{"formula": "orthorhombic Y-Pd-Cu-Au compound YPd2Cu6Au4", "sg": "Immm, orthorhombic", "case": "(001) slab", "xc": "BEEF-vdW, on RPBE's structures", "adsorption energy of O by BEEF-vdW [eV]": 0.08, "adsorption energy of CO by BEEF-vdW [eV]": -1.00, "adsorption energy of O less that of CO by BEEF-vdW [eV]": 1.08}
{"formula": "NiCu2Ag3Al2", "sg": "P4/nmm", "case": "(001) surface, slab: large", "xc": "BEEF-vdW, on RPBE's structures", "adsorption energy of O by BEEF-vdW [eV]": 1.67}
{"formula": "rhombohedral lutetium scandium arsenide (LuScAs2)", "sg": "R-3m, rhombohedral", "case": "(10-14) slab, slab: large", "xc": "BEEF-vdW, on RPBE's structures", "adsorption energy of O by BEEF-vdW [eV]": 0.14}
{"formula": "tetragonal Co-Pt compound CoPt8", "sg": "I4/mmm, tetragonal", "case": "(301) slab", "xc": "BEEF-vdW, on RPBE's structures", "adsorption energy of O by BEEF-vdW [eV]": 1.02, "adsorption energy of CO by BEEF-vdW [eV]": -1.47, "adsorption energy of O less that of CO by BEEF-vdW [eV]": 2.49}
{"formula": "ZrPt6Sn", "sg": "Fm-3m", "case": "(111) surface, slab: large", "xc": "BEEF-vdW, on RPBE's structures", "adsorption energy of O by BEEF-vdW [eV]": -0.26}
{"formula": "orthorhombic titanium ruthenium oxide (Ti2Ru3O10)", "sg": "Cmmm, orthorhombic", "case": "(100) slab, slab: large", "xc": "BEEF-vdW, on RPBE's structures", "adsorption energy of O by BEEF-vdW [eV]": 2.65, "adsorption energy of OOH by BEEF-vdW [eV]": 4.02, "adsorption energy of O less that of OOH by BEEF-vdW [eV]": -1.37}
{"formula": "rhombohedral Pd9Ti12Se8S16", "sg": "R-3m, rhombohedral", "case": "(0001) slab, slab: large", "xc": "BEEF-vdW, on RPBE's structures", "adsorption energy of O by BEEF-vdW [eV]": 0.93, "adsorption energy of OOH by BEEF-vdW [eV]": 3.73, "adsorption energy of O less that of OOH by BEEF-vdW [eV]": -2.80}
{"formula": "monoclinic Pd-Au compound Pd3Au7", "sg": "C2/m, monoclinic", "case": "(001) slab, slab: large", "xc": "BEEF-vdW, on RPBE's structures", "adsorption energy of O by BEEF-vdW [eV]": 2.41, "adsorption energy of OOH by BEEF-vdW [eV]": 3.97, "adsorption energy of O less that of OOH by BEEF-vdW [eV]": -1.55}
{"formula": "tetragonal Pd-Cu-Ag-Au compound Pd2Cu12AgAu9", "sg": "P4mm, tetragonal", "case": "(001) slab, slab: large", "xc": "BEEF-vdW, on RPBE's structures", "adsorption energy of O by BEEF-vdW [eV]": 2.47, "adsorption energy of OOH by BEEF-vdW [eV]": 3.98, "adsorption energy of O less that of OOH by BEEF-vdW [eV]": -1.51}
{"formula": "Ta8C7", "sg": "Fm-3m", "case": "(100) surface, slab: large", "xc": "BEEF-vdW, on RPBE's structures", "adsorption energy of O by BEEF-vdW [eV]": -1.39}
{"formula": "hexagonal palladium platinum beryllium antimonide (Pd3Pt3BeSb2)", "sg": "P-62m, hexagonal", "case": "(10-10) slab, slab: large", "xc": "BEEF-vdW, on RPBE's structures", "remark": "relaxed again to a volume 9% larger than its try's", "adsorption energy of O by BEEF-vdW [eV]": 1.50, "adsorption energy of OH by BEEF-vdW [eV]": 0.42, "adsorption energy of O less that of OH by BEEF-vdW [eV]": 1.08}
{"formula": "trigonal hafnium zirconium mercury carbide (Hf2Zr2Hg2C3)", "sg": "P-3m1, trigonal", "case": "(01-13) slab, slab: large", "xc": "BEEF-vdW, on RPBE's structures", "adsorption energy of O by BEEF-vdW [eV]": -1.89}